- FrBa2F5 (I4/mmm): r2SCAN E$_f$ -3.68 eV per atom
- In$_5$Sb$_3$S$_3$ (Pmm2, No. 25): LAK (remark: doubtful: it includes the strain energy of another functional's geometry) E$_f$ -0.49 eV per atom
- ZrMoW2N2 (Amm2): MACE-MPA-0 (machine-learned potential) E$_f$ -0.41 eV per atom
- ZnCuMo (P4mm, No. 99): r2SCAN E$_f$ 0.12 eV per atom
- AlCaAs (I4/mmm, No. 139): OFR2 E$_f$ -0.66 eV per atom
- Sn$_6$S$_2$Se$_3$Te (P2/m, No. 10): MACE-MPA-0 (machine-learned potential) E$_f$ -0.40 eV per atom
- Ni$_2$Ta$_2$Y (I4/mmm, No. 139): RPA@r2SCAN E$_f$ -0.04 eV per atom
- CuCr$_2$MnN (P4/mmm, No. 123): PBEsol E$_f$ -0.16 eV per atom